* Sn2TaSe4Te2 (space group C2/m), +1% biaxial strain in the (001) plane, other dimensions held: r²SCAN+D3(BJ) near-Fermi-level density of states (DOS, window half-width ≈ 0.2 eV) 0.317 states/eV per atom
* Au2Sb (space group P6_3/mmc, hexagonal): HSE12s near-Fermi-level density of states (DOS, window half-width ≈ 0.2 eV) 0.302 states/eV per atom
* beta-tin, +2.4% biaxial strain in the (100) plane: r²SCAN+D3(BJ)-ATM near-Fermi-level density of states (DOS, window half-width ≈ 0.2 eV) 0.440 states/eV per atom, average band velocity magnitude at EF 13.31 10⁵ m/s, Drude ħω_p (rms average over x, y and z) 9.044 eV, direction-averaged ρλ 8.727 10⁻¹⁶ Ω m², strain energy 5.259 meV atom⁻¹, average of the two in-plane principal stresses (tension taken as positive) 1.161 GPa
* Sr2AgSn3 (space group Cm, monoclinic): vdW-DF-cx near-Fermi-level density of states (DOS, window half-width ≈ 0.2 eV) 0.512 states/eV per atom
* Mo2Ru3 (space group I4/mmm), on the lattice of V2Ru3: r²SCAN-L near-Fermi-level density of states (DOS, window half-width ≈ 0.2 eV) 1.179 states/eV per atom
* Nb2IrPd (space group P4/mmm, tetragonal): WC near-Fermi-level density of states (DOS, window half-width ≈ 0.2 eV) 0.781 states/eV per atom, average band velocity magnitude at EF 4.990 10⁵ m/s
* LuRu2P2 (space group I4/mmm, tetragonal): BLYP+U near-Fermi-level density of states (DOS, window half-width ≈ 0.2 eV) 0.400 states/eV per atom
* BaCuZn2 (space group R3m, rhombohedral): GGA-PBEsol near-Fermi-level density of states (DOS, window half-width ≈ 0.2 eV) 0.591 states/eV per atom, average band velocity magnitude at EF 5.214 10⁵ m/s, G_Hill 16.51 GPa, aggregate Young's modulus Y (VRH) 44.44 GPa, c11 106.6 GPa, c12 39.96 GPa
* rock-salt HfC (space group Fm-3m), +3% biaxial strain in the (111) plane, other dimensions held: r²SCAN near-Fermi-level density of states (DOS, window half-width ≈ 0.2 eV) 0.126 states/eV per atom, strain energy 40.73 meV atom⁻¹, average of the two in-plane principal stresses (tension taken as positive) 16.32 GPa
* Pd3Au (space group I4/mmm, tetragonal), at 8 GPa: r²SCAN+SOC near-Fermi-level density of states (DOS, window half-width ≈ 0.2 eV) 1.382 states/eV per atom, average band velocity magnitude at EF 2.607 10⁵ m/s
* LaCuSn (space group P6_3mc, hexagonal): PBEsol+SOC near-Fermi-level density of states (DOS, window half-width ≈ 0.2 eV) 0.215 states/eV per atom
* CsCl-type RhIn (space group Pm-3m, cubic), -3% biaxial strain in the (001) plane, other dimensions held: HSE near-Fermi-level density of states (DOS, window half-width ≈ 0.2 eV) 0.305 states/eV per atom, average band velocity magnitude at EF 6.808 10⁵ m/s, strain energy 34.02 meV atom⁻¹, average of the two in-plane principal stresses (tension taken as positive) -11.95 GPa
* Pt2NiGa (space group P4/mmm, tetragonal): HSE (remark: doubtful: the run may have ended in a false, metastable or unconverged electronic or spin state) near-Fermi-level density of states (DOS, window half-width ≈ 0.2 eV) 0.273 states/eV per atom, spin polarization ratio near the Fermi energy -42.50 %, c11 222.4 GPa, c12 248.4 GPa, c13 155.7 GPa, c33 301.8 GPa
* InGa3Sb2As2 (space group P3m1, trigonal): GGA-PBEsol near-Fermi-level density of states (DOS, window half-width ≈ 0.2 eV) 0.035 states/eV per atom, G_Hill 30.61 GPa, aggregate Young's modulus Y (VRH) 77.61 GPa, c11 98.93 GPa, c12 38.71 GPa, c13 26.53 GPa
* Y3Au2Ga (space group P4/mmm, tetragonal): r²SCAN+SOC near-Fermi-level density of states (DOS, window half-width ≈ 0.2 eV) 0.524 states/eV per atom
* Sc3GeSe2 (space group Immm, orthorhombic), -3% uniaxial strain along [100]: GGA-PBEsol near-Fermi-level density of states (DOS, window half-width ≈ 0.2 eV) 0.341 states/eV per atom, strain energy 6.727 meV atom⁻¹, axial stress under uniaxial loading (tensile positive) -3.514 GPa
* Zr2AgAuZn2 (space group P-6m2), at 7.5 GPa: GGA-PBEsol near-Fermi-level density of states (DOS, window half-width ≈ 0.2 eV) 0.487 states/eV per atom
* ScPtF6 (space group P-1, triclinic): r²SCAN near-Fermi-level density of states (DOS, window half-width ≈ 0.2 eV) 0.532 states/eV per atom
* CaCoSn (space group P4/nmm, tetragonal): HISS near-Fermi-level density of states (DOS, window half-width ≈ 0.2 eV) 0.355 states/eV per atom, spin polarization ratio near the Fermi energy 8.76 %, largest on-site spin moment 1.974 Bohr magnetons
* Ga3N2As (space group P3m1, trigonal): GGA-PBEsol near-Fermi-level density of states (DOS, window half-width ≈ 0.2 eV) 0.146 states/eV per atom
* NbV2Si6 (space group C222): r²SCAN+SOC near-Fermi-level density of states (DOS, window half-width ≈ 0.2 eV) 0.466 states/eV per atom
* CaNi2SiAs (space group I4mm, tetragonal): TM near-Fermi-level density of states (DOS, window half-width ≈ 0.2 eV) 0.644 states/eV per atom
* ScZrRuFe (space group F-43m, cubic), -0.75% biaxial strain in the (001) plane: GGA-PBEsol near-Fermi-level density of states (DOS, window half-width ≈ 0.2 eV) 0.737 states/eV per atom, average band velocity magnitude at EF 4.045 10⁵ m/s, strain energy 1.822 meV atom⁻¹, average of the two in-plane principal stresses (tension taken as positive) -2.625 GPa
* TiSeTe (space group C2/m, monoclinic): r²SCAN+rVV10 near-Fermi-level density of states (DOS, window half-width ≈ 0.2 eV) 0.282 states/eV per atom